AlBN2, slab cut parallel to the (11-20) plane, about 7 Å thick by DFT-PBE => electron affinity 2.5 eV
NbSiC2 (space group P3m1, trigonal), neutral C vacancy (site 4 of 6), 48-atom cell by DFT-PBEsol => mean outward shift of the defect site's first shell of neighbours -0.248 Å, largest shift of a host atom 0.285 Å
Hf2TiCN2(010) surface (space group Imm2, orthorhombic), 6.8 Å film by DFT-PBE => surface energy 1.5 J/m2
Hf4N3(11-20) surface (space group R3m, rhombohedral), 6.4 Å film by DFT-PBE => mean distance to the nearest neighbour 2.118 Å, distance between the film's outermost nuclei 4.827 Å, shortest distance between two atoms 2.032 Å
LiVF3 (space group R3c, rhombohedral) by DFT-PBEsol => hole mass (harmonic mean over directions) 4.335 m_e
rutile germanium dioxide (space group P42/mnm, tetragonal), neutral Ge vacancy, 24-atom cell, O-rich by DFT (LDA) (remark: doubtful: it includes the strain energy of another functional's geometry) => formation energy 6.0 eV
TiSnS3Te (space group P3m1, trigonal), P at the S position (site 3 of 3), under -0.5% of biaxial strain in the (0001) plane (on the ordered crystal's own axes), 8.33% P by rev-vdW-DF2 => density of states within about 0.4 eV of the Fermi level 0.303 states/eV per atom
ScAsSe2Te (space group R3m, rhombohedral) by PBE+D3(BJ) => volume 24 Å³/atom
CdCuS2(11-20) surface (space group P3m1, trigonal), 5.7 Å film by DFT-PBE => work function 5.6 eV
CdZn3S4(11-20) surface (space group P3m1, trigonal), 7.8 Å film by PBE+D3(BJ) (remark: doubtful: it includes the strain energy of another functional's geometry) => surface energy 0.6 J/m2
In3AlO6 (space group R3), neutral Al-on-In antisite (site 1 of 3), 40-atom cell by DFT (LDA) => mean outward shift of the defect site's first shell of neighbours -0.168 Å, largest shift of a host atom 0.219 Å
ZrTi2V2N5 (space group Immm, orthorhombic) by PW91 => calculated band gap 0.0 eV